compound; space group; case; method; remark; result
Sn2GeSi; Pmm2; -0.75% uniaxial strain along [100]; DFT-PBE; -; "strain energy 0.438 meV/atom; uniaxial stress (+ tensile, − compressive) -0.585 GPa"
dyscrasite (Ag3Sb); Pmm2, #25; -1.6% uniaxial strain along [100]; SevenNet-l3i5 (machine-learned potential); doubtful: it relaxed to a cell whose proportions differ from the given one's by over 8%; "strain energy 0.206 meV/atom; uniaxial stress (+ tensile, − compressive) -0.209 GPa"
BiSbTe3; -; nanosheet, +2% biaxial strain in its plane; DFT-PBEsol; -; "strain energy 5.640 meV/atom; mean in-plane 2D stress (positive = tensile) 1.371 N/m"
ScGa3N4; Pm-3m, #221; +1% biaxial strain in the (110) plane; GFN1-xTB (tight binding); -; "strain energy 1.494 meV/atom; mean biaxial stress (tension positive) 2.396 GPa"
boron nitride (BN); P-6m2, #187; +4.5% biaxial strain in the (0001) plane, other dimensions held; vdW-DF; -; "strain energy 107.0 meV/atom; mean biaxial stress (tension positive) 36.47 GPa"
Sc3InN4; Pmmm; +4.5% shear strain between [100] and [010]; DFT-PBE; -; "strain energy 11.14 meV/atom; shear stress component 6.648 GPa"
EuZn2Ge2; P4/nmm, #129; +1.5% biaxial strain in the (110) plane; PET-OMat-S (machine-learned potential); -; "strain energy 3.095 meV/atom; mean biaxial stress (tension positive) 1.616 GPa"
In2Al5; C2/m, #12; +1% biaxial strain in the (100) plane; PET-OMAD-S (machine-learned potential); -; "strain energy 0.786 meV/atom; mean biaxial stress (tension positive) 0.632 GPa"